DFT results

1. c-BAs, point defect W_B, 1E20 defects/cm3 of charge -1, W shifted off its lattice site (interstitial-like, adjacent vacancy), phonon scattering by carriers not included: r2SCAN + T-matrix and Boltzmann transport (remark: this method missed its lab check on dopants that give free carriers; rough, as its electronic state depends on the k-points) κ_L reduction at room temperature 95 %, 1/κ_defective − 1/κ_pristine at room temperature 14 m K/kW
2. the gas-phase reaction MgI → Mg + I: a collision-limit estimate on r2SCAN-D4//PBE0-D3(BJ) (remark: not checked against measurements) upper-limit estimate of log10(k_∞ / s⁻¹) at T = 200 °C -9.7, upper-limit estimate of log10(k_∞ / s⁻¹) at T = 300 °C -5.6, upper-limit estimate of log10(k_∞ / s⁻¹) at T = 400 °C -2.7
3. bare TiN(100) versus amorphous HfO2 with 6.7 OH per nm², initial uptake of tetrakis(dimethylamido)hafnium with no inhibitor, precursor at 10 Pa: transition-state theory on optB88-vdW//r2SCAN+rVV10 (no better than guessing on published processes) (remark: r2SCAN+rVV10 missed its lab check on sticking probabilities; first steps on ideal surfaces, not a film's selectivity; one patch of a glass that a learned potential made; this approach missed its lab check on selectivity; uptake on TiN(100) may be too high) decades of uptake selectivity, TiN(100) over HfO2, at 150 °C 0.0, decades of uptake selectivity, TiN(100) over HfO2, at 250 °C 0.0, decades of uptake selectivity, TiN(100) over HfO2, at 350 °C 0.0
4. ligand-dissociation step Ru(cyclo[C(CHCH3)CHCHCHCHCH])* ⟶ Ru* + cyclo[C(CHCH3)CHCHCHCHCH]* at the Ru(10-11) surface: RPBE//rev-vdW-DF2 (remark: this method puts whole depositions too far uphill) reaction energy at infinite separation of the adsorbed species -0.14 eV
5. an isolated pair of neutral Si and Cd atoms, lowest electronic state found, head-on collision, by centre-of-mass energy: scalar-relativistic ωB97M-V (remark: not checked against measurements) r_min at 1 eV 1.995 Å, r_min at 3 eV 1.826 Å, r_min at 10 eV 1.566 Å, r_min at 30 eV 1.295 Å, r_min at 100 eV 1.016 Å, r_min at 300 eV 0.786 Å
6. saddle-point configuration for an inward N hop at the Al-terminated RuAl(100) surface, between the most favorable on-surface site and the most favorable site in the first 2.15 Å below the surface, 1.4 N atoms/nm²: rev-vdW-DF2 maximum atomic displacement d_max in the host 1.32 Å, deformation energy E_def of the host lattice 2.27 eV
7. the first transition state in the aqueous cleavage of the Si-Ge bond of Si(GeH3)(OH)2-GeH3 (a cluster model of SiGe) by OH⁻ with N(CH3)4⁺, 3 further explicit waters, etchant at 1 mol/L, its parts already together, associative path; at this point: Si-O forms: ωB97M-V/SMD//B3LYP-D4 WBI of the Si–Ge bond to the leaving group 0.85, IAO charge on the central Si atom 1.19 e, IAO partial charge of the leaving germanium atom 0.10 e, Wiberg bond index (WBI) for the incipient Si–O bond 0.17
8. the gas-phase reaction ZrCl3(NEt2) → ZrCl2(NEt2) + Cl: a collision-limit estimate on r2SCAN-D4//PBE0-D3(BJ) (remark: not checked against measurements) upper-limit estimate of log10(k_∞ / s⁻¹) at T = 200 °C -36.9, upper-limit estimate of log10(k_∞ / s⁻¹) at T = 300 °C -27.4, upper-limit estimate of log10(k_∞ / s⁻¹) at T = 400 °C -20.8
9. native cobalt oxide, modelled as wurtzite CoO(0001) with 5.7 bridging OH/nm², reaction [C5H7O2]* + MoCl5 → Cl* + [C5H7O2]MoCl4* at a full inhibitor layer of acetylacetone (enol) (bound by Hacac + OH* → C5H7O2* + H2O; 2.8 per nm²), 1.40 nm² of surface per supercell: r2SCAN+rVV10 (remark: not checked against measurements) ΔE_rxn (separated reactants → adsorbed products) -2.12 eV
10. reaction MoCp(CO)2(NO)* → Mo(cyclo[CCHCHCHCH])(CO)2(NO)* + H* on Mo(110) precovered with 1.1 (Cp) per nm², slab area 1.75 × 10⁻¹⁴ cm² per cell: harmonic transition-state theory on r2SCAN+rVV10//rev-vdW-DF2 (remark: the same calculation in rev-vdW-DF2 missed its lab check on clean surfaces' barriers; the barrier may be too high, as the path starts above the reactants' lowest state; may be too fast, as any rise to the separated fragments isn't counted) decadic logarithm of the reactive sticking coefficient at 300 °C in the absence of blocking by the layer 0.0
11. amorphous In-Ga-Zn oxide (In:Ga:Zn = 3:1:1), O atom (bonded to 2 In and 1 Zn; 3.33 Å from the defect) at an O vacancy holding two H (charge +2; as one H on metal and a hydroxyl; the missing O was bonded to 3 In; nearest metals In at 1.8 Å, In at 2.5 Å, In at 2.7 Å, Zn at 3.3 Å and In at 3.5 Å): HSE06 on r2SCAN geometries (remark: such values missed their lab check; a learned potential made the glass) ¹⁷O C_Q -4.90 MHz
12. HCN adsorbate on the Al/Co-terminated CoAl(110) facet: rev-vdW-DF2 ΔE_ZPE upon adsorption 0.07 eV, net adsorbate charge (Bader partitioning of the electron density) -1.38 e, work-function difference between the surface with and without the adsorbate, one adsorbate per 0.91 nm² -0.26 eV, highest harmonic vibrational frequency of the adsorbate 2980 1/cm
13. amorphous gallium-zinc oxide (1:2 Ga:Zn), O atom (bonded to 1 Ga and 2 Zn; 2.93 Å from the defect) at an O vacancy holding one H (charge -1; as H on metal; the missing O was bonded to 4 Zn; nearest metals Zn at 1.6 Å, Zn at 1.8 Å, Zn at 1.9 Å, Zn at 2.1 Å and Zn at 2.9 Å): HSE06 on r2SCAN geometries (remark: such values missed their lab check; a learned potential made the glass; it may ionize in a larger cell; metals trap two of the electrons, and in HSE06 such forms are almost never as stable as charge +1) ¹⁷O C_Q 5.57 MHz
14. amorphous In-Ga oxide (In:Ga = 1:1), O atom (neighbours Ga at 1.83 Å (which has 3 O), In at 2.35 Å (7 O), In at 2.38 Å (7 O), In at 2.45 Å (6 O); 2.94 Å from the defect) at an O vacancy (charge +1; the missing O was bonded to 1 In and 2 Ga; nearest metals Ga at 1.7 Å, Ga at 1.8 Å, In at 2.5 Å, In at 3.5 Å and In at 3.8 Å): HSE06 on r2SCAN geometries (remark: a learned potential made the glass; this form is never the stable one in HSE06) s-like net spin within the atom's PAW radius 0.005 electrons, atomic p spin population (PAW sphere) 0.112 electrons
15. the gas-phase dissociation MeOH → CH2OH + H, parent molecule: methanol: CCSD(T)//ωB97X-D3(BJ) (remark: not checked against measurements) 0 K bond dissociation energy 4.07 eV
16. a free-standing (111) film of 5 cation layers cut from monoclinic (P21/c) Hf0.5Zr0.5O2, Hf and Zr in alternate planes, with 3 H2O taken up on each face per 49 Å² cell: PBEsol on r2SCAN+rVV10 geometries (remark: not checked against measurements; sensitive to the arrangement of H) absolute vacuum-level difference between the two surfaces 0.04 eV
17. the reaction Ni(iPr-amd)2* → Ni(CH3CH(CH3)NC(CH3)NC(CH3)CH3)(iPr-amd)* + H* on Ni-terminated δ-Ni2Si(100) (axes b < a < c), iPr-amd: N,N'-diisopropylacetamidinate: r2SCAN+rVV10//rev-vdW-DF2 (remark: this method puts whole depositions too far uphill) reaction energy at infinite separation of the adsorbed species -0.74 eV
18. gas-phase reaction Al(CH3)2F → Al(CH2)F + CH4: r2SCAN-D4//PBE0-D3(BJ) (remark: the same calculation in ωB97M-V missed its lab check on main-group barriers) transition-state enthalpy relative to reactants at 298 K, one step 319.0 kJ/mol
19. gas-phase dissociation AcOtBu → OtBu + CH3CO, parent molecule: tert-butyl acetate: PBE0-D3(BJ)//ωB97X-D3(BJ) (remark: not checked against measurements) 0 K bond dissociation energy 4.08 eV
20. SiN(CH3)2* + H* → HN(CH3)2* + Si* on an Ni/Si-terminated NiSi(111) slab: RPBE//rev-vdW-DF2 (remark: the saddle is only one stage's, and another may be higher; a much lower path may exist; DFT didn't follow the whole path) E_TS − E_IS, with the reactants adsorbed separately as the initial state 1.80 eV
21. cleavage of the Si–N bond in the silicon nitride model cluster SiF3-N(SiH3)2 by aqueous HF2⁻ in the presence of NH4⁺, associative mechanism, 3 additional explicit waters, preformed etchant complex at 1 mol/L: ωB97M-V/C-PCM//B3LYP-D4 (remark: this method missed its lab check) Gibbs free energy of the fourth transition state (Si-N bond cleavage) relative to the separated reactants at 25 °C -45.7 kJ/mol, Gibbs free energy of the product complex relative to the separated reactants at 25 °C -61.6 kJ/mol
22. pair of neutral Ar and Br atoms in vacuum, energies in the center-of-mass system, classical scattering by the repulsive branch of the lowest state identified: scalar-relativistic ωB97M-V (remark: not checked against measurements) σ_m at 100 eV 4.11 Å², σ_m at 300 eV 2.40 Å², σ_m at 1000 eV 1.14 Å², σ_m at 3000 eV 0.551 Å²
23. gas-phase reaction SiH3(NEt2) + NH3 → SiH3(NH2) + HNEt2: ωB97M(2)//PBE0-D3(BJ) (remark: not checked against measurements; the barrier from the reactants' complex may be much higher) ΔH‡ (298 K), one step, relative to separated reactants 108.6 kJ/mol
24. polar orthorhombic (Pca21) ZrO2 with Al on 6.25% of the cation sites and compensating vacancies on 1.56% of the O sites, fully relaxed (zero stress), one Zr30Al2O63 SQS realization, single ferroelectric domain, Voigt axes 1 ∥ long lattice vector and 3 ∥ P counted from fluorite: r2SCAN (remark: not checked against measurements; functionals disagree widely) e33 piezoelectric coefficient -1.07 C/m²
25. monoclinic Hf0.5Zr0.5O2 of space group P21/c doped with Y at a 3.12% cation-site fraction and H at a 1.56% anion-site fraction, zero stress, one Zr16Hf15YO63H special quasirandom structure (SQS): r2SCAN+rVV10 average Born effective charge of Y 3.86 e, average Born effective charge of Hf 5.16 e, average Born effective charge of Zr 5.24 e, average Born effective charge of O -2.61 e, average Born effective charge of H -0.89 e
26. amorphous In-Ga-Zn-O (In:Ga:Zn = 2:1:1), O atom (bonded to 2 In and 1 Ga; 2.55 Å from the defect) at interstitial H (charge -1; as H on metal; nearest metals Zn at 1.7 Å, In at 2.0 Å, Ga at 2.7 Å, In at 3.2 Å and In at 3.3 Å): HSE06 on r2SCAN geometries (remark: such values missed their lab check; a learned potential made the glass; usually not the lowest form at this charge) ¹⁷O C_Q 5.78 MHz
27. one Cr atom on a free-standing graphene membrane with a F-terminated nanopore made by removing one six-membered ring, with 6 rim atoms bearing one F each, at the highest point of the minimum-energy path through the sheet: r2SCAN+rVV10 vertical distance from the sheet midplane 1.44 Å, Bader charge of Cr 1.04 e, Hirshfeld spin moment of Cr 3.96 Bohr magnetons, total magnetization 4 Bohr magnetons, nearest-neighbour Cr–C distance 1.96 Å, nearest-neighbour Cr–F distance 2.13 Å
28. Al7BN8 (Cm), Ge on Al's site, an ordered alloy, on the 4b site with 4 N neighbours at a mean 1.88 Å: HSE06 (remark: a charge may not be stable; the carriers may be the host's own; this method missed its lab check) lowest stable charge state -2 e
29. La,Ti-codoped polar orthorhombic (Pca2_1) Hf0.5Zr0.5O2 with La on 6.25% and Ti on 3.12% of the cation sites and compensating vacancies on 1.56% of the O sites, zero external stress, single Zr15Hf14La2TiO63 SQS cell, concerted ferroelectric switching by O migration across the cation layers via Pbcm: LDA (remark: the same calculation in r2SCAN+rVV10 missed its lab check; real films switch at far lower fields) intrinsic coercive field from the maximum slope of the switching path, forward 15.3 MV/cm, backward-switching intrinsic E_c, from the steepest gradient of the energy–polarization path 15.9 MV/cm
30. pristine am-InGaZnO4 surface, C atom (bonded to 3 H and Zn, and to Zn of the surface) of intact adsorbed ZnMe2, 0.86 nm⁻² coverage: r2SCAN ΔSCF on r2SCAN+rVV10 geometries (remark: not checked against measurements; one small patch, and a learned potential made the glass; at best metastable, as a reacted form is lower) core-level C 1s binding-energy shift (relative to C bonded to 3 H and Zn in gaseous ZnMe2) 0.68 eV, initial-state part of the C 1s shift (relative to C bonded to 3 H and Zn in gaseous ZnMe2) 2.22 eV, final-state (screening) part of the C 1s shift (relative to C bonded to 3 H and Zn in gaseous ZnMe2) -1.54 eV
31. tetragonal La2H5 (I41/amd, no. 141), relaxed using the r2SCAN functional: r2SCAN with spin–orbit coupling ⟨v_F⟩ 4.26 ×10⁵ m/s
32. dissociation of adsorbed Nb(CO) into adsorbed Nb and adsorbed CO on the Si-terminated NbSi2(10-12) surface: rev-vdW-DF2 (remark: this method missed its lab check; the surface itself rearranges) activation energy from the adsorbed reactant 0.82 eV